DFT results

We ran DFT (r2SCAN) on a (100) slab of MgNi5B2 [Immm, No. 71] (no spin) and found that its γ_surf is 2.1 J/m2.

We ran DFT (r2SCAN) on a (0001) slab of Ir2Ag [P-3m1, No. 164] and found that its γ_surf is 1.6 J/m2.

We ran DFT (r2SCAN) on the (001) surface of Sr2Pd4P3 [I-4m2] and found that its γ_surf is 1.1 J/m2.

When a (010) slab of Hf3Cu4Ga4 [Immm, No. 71] is calculated with DFT (r2SCAN), the γ_surf is 1.8 J/m2.

When a (001) slab of Na2PdO2 [Cmc2_1, No. 36] is calculated with r²SCAN+rVV10 (remark: may be polar), the γ_surf is 0.7 J/m2.

We ran r²SCAN+rVV10 on a (10-10) slab of Zn3Al2Te6 [R3, No. 146] (remark: may be polar) and found that its γ_surf is 0.5 J/m2.

When the (0001) surface of V2IrC [P63/mmc] is calculated with DFT (r2SCAN), the γ_surf is 2.7 J/m2.

We ran DFT (r2SCAN) on a (31-42) slab of Sr6ScAl(BO3)6 [R-3, No. 148] and found that its γ_surf is 1.2 J/m2.

We ran r²SCAN+rVV10 on a (01-13) slab of HfSeS [P3m1, No. 156] and found that its γ_surf is 0.5 J/m2.

We ran DFT (r2SCAN) on a (10-12) slab of Zr4SiC3 [P6_3/mmc, No. 194] and found that its γ_surf is 2.3 J/m2.

When a (001) slab of Ca4Au5Ge3 [Cm, No. 8] is calculated with DFT (r2SCAN), the γ_surf is 0.7 J/m2.

When a (10-1) slab of ZnHPO4·H2O [P1, No. 1] is calculated with r²SCAN+rVV10, the γ_surf is 0.5 J/m2.

We ran r²SCAN+rVV10 on a (010) slab of Ba4N2Cl5 [Immm, No. 71] and found that its γ_surf is 0.4 J/m2.

When the (121) surface of Ca3Mg4In4 [Immm] is calculated with DFT (r2SCAN), the γ_surf is 0.7 J/m2.

We ran DFT (r2SCAN) on a (0001) slab of ScCu2P2 [P-3m1, No. 164] and found that its γ_surf is 0.8 J/m2.

When the (02-21) surface of BaSi4O9 [P321] is calculated with DFT (r2SCAN) (remark: perhaps lowered by a distortion), the γ_surf is 1.4 J/m2.

When a (10-14) slab of SrAl2As2O7 [R32, No. 155] is calculated with DFT (r2SCAN), the γ_surf is 0.9 J/m2.

We ran DFT (r2SCAN) on a (061) slab of Th2Cu2Sn [Cmmm, No. 65] and found that its γ_surf is 1.3 J/m2.

We ran DFT (r2SCAN) on a (131) slab of Pd13Ge2 [P-1, No. 2] and found that its γ_surf is 1.5 J/m2.

When the (101) surface of AgCuAl2Te4 [I-4] (another cut) is calculated with DFT (r2SCAN), the γ_surf is 0.4 J/m2.

We ran DFT (r2SCAN) on the (310) surface of Ta4SiB [P4/mcc] and found that its γ_surf is 3.3 J/m2.

We ran DFT (r2SCAN) on a (01-12) slab of TaCo3 [R-3m, No. 166] and found that its γ_surf is 2.7 J/m2.

When a (201) slab of Zr3Al2O [P4/mbm, No. 127] is calculated with DFT (r2SCAN), the γ_surf is 1.2 J/m2.

When the (011) surface of Y2CrSbO7 [Imma] is calculated with DFT (r2SCAN) (remark: may be polar), the γ_surf is 1.3 J/m2.

When a (0001) slab of BaCu [P6_3/mmc, No. 194] is calculated with r²SCAN+rVV10, the γ_surf is 0.3 J/m2.

We ran r²SCAN+U on the (111) surface of Pr2NiTiO6 [P21/c] and found that its γ_surf is 1.3 J/m2.

When the (123) surface of Li7NbO6 [P1] is calculated with DFT (r2SCAN), the γ_surf is 0.9 J/m2.

When a (010) slab of BaZn2Sb2 [Pnma, No. 62] is calculated with DFT (PBEsol), the γ_surf is 0.5 J/m2.

We ran r²SCAN+rVV10 on a (20-1) slab of BiInS3 [P2_1/m, No. 11] and found that its γ_surf is 0.5 J/m2.

When the (301) surface of PdPt8 [I4/mmm] is calculated with DFT (r2SCAN), the γ_surf is 1.7 J/m2.

We ran DFT (r2SCAN) on the (100) surface of YPtIn4 [Cmcm] and found that its γ_surf is 0.9 J/m2.

When the (101) surface of TaNb4C4 [C2/m] is calculated with r²SCAN+rVV10, the γ_surf is 2.4 J/m2.